First-principles data

single Hf atom on freestanding pristine monolayer 1H-WSe2 / RPBE on r2SCAN+rVV10 geometries (remark: the same calculation in r2SCAN+rVV10 missed its lab check; a lower state that displaces an atom of the sheet isn't counted) / E_ads at the most favorable site, referenced to the isolated atom, positive for binding 1.35 eV
one Cs atom on free-standing monolayer h-BN with a four-atom hole (one N and its three neighbours) / r2SCAN+rVV10 (remark: this method missed its lab check) / E_ads at the most favorable site, referenced to the isolated atom, positive for binding 4.57 eV / energy at the penetration transition state, referenced to the free atom -3.31 eV / energy at the most stable site relative to bulk Cs -3.79 eV / energy at the through-sheet saddle point with respect to bulk cesium -2.54 eV / energy at the most stable site relative to an adatom on the pristine sheet -4.29 eV / E_TS for penetration vs. adatom on the pristine sheet -3.03 eV